initially bare Cu(111), then modified (added I: 4.6 per nm²), recoil ejection of CuI from the surface, kick along the outward normal to the group CuI as a whole with ligands that it shared with its neighbours, which has 9 Cu-Cu and 2 I-Cu bonds to the surface and whose Cu lies 2.22 Å below the highest atom, 0.66 nm² cell at 0 K, one trajectory after a recoil of 6.109 eV / r2SCAN molecular dynamics / magnetization integrated over the atomic spheres of the CuI at 190.18 fs: 0.00 μB / magnetization integrated over the atomic spheres of the CuI at 226.05 fs: 0.00 μB / magnetization integrated over the atomic spheres of the CuI at 261.74 fs: 0.00 μB / magnetization integrated over the atomic spheres of the CuI at 309.57 fs: 0.00 μB / magnetization integrated over the atomic spheres of the CuI at 363.38 fs: 0.00 μB / magnetization integrated over the atomic spheres of the CuI at 429.15 fs: 0.00 μB